{"formula": "MoCl4 adsorbed on the Mo(321) surface", "xc": "RPBE//rev-vdW-DF2", "remark": "the same calculation in rev-vdW-DF2 missed its lab check; some starts fell apart, so it may be short-lived", "adsorption energy (negative if bound) [eV]": -3.86, "formation energy (against Mo(s), HCl(g) and H2(g)) [eV]": -4.55}